Computed values

* Ga5AlN6 [Cmmm], +2% biaxial strain in the (001) plane: r2SCAN meta-GGA largest Al–ligand distance in the first coordination shell 2.136 Å, (001) out-of-plane strain -1.820 %
* orthorhombic Al2NP [Pmn2_1, orthorhombic], (001) biaxial strain, ε = +1.5%: r2SCAN meta-GGA largest Al–ligand distance in the first coordination shell 2.042 Å, (001) out-of-plane strain -0.840 %
* Ag2Al2Se3Te [C2], -3% biaxial strain in the (001) plane: r2SCAN meta-GGA largest Al–ligand distance in the first coordination shell 2.605 Å, (001) out-of-plane strain 3.330 %
* monoclinic ordered Y3Al0.5Ga0.5Se2 [C2/m, monoclinic], (001) biaxial strain, ε = +1%: r2SCAN meta-GGA largest Al–ligand distance in the first coordination shell 2.973 Å, (001) out-of-plane strain -0.932 %
* C54 RuAl2, uniaxial strain ε = +0.75% along [010]: HSE06 hybrid DFT largest Al–ligand distance in the first coordination shell 2.752 Å, mean transverse strain ε_trans -0.122 %
* Ga2AlTe3 [C2/m], +2.4% uniaxial strain along [010]: r²SCAN+D3(BJ) largest Al–ligand distance in the first coordination shell 2.666 Å, mean transverse strain ε_trans -0.722 %
* Sc6AlGaSi4 [C2/m], -0.8% biaxial strain in the (001) plane: r2SCAN meta-GGA largest Al–ligand distance in the first coordination shell 2.805 Å, (001) out-of-plane strain 0.202 %
* InAlAsSb [Pmm2], at 1 GPa: r2SCAN meta-GGA largest Al–ligand distance in the first coordination shell 2.641 Å, ΔV/V -1.678 %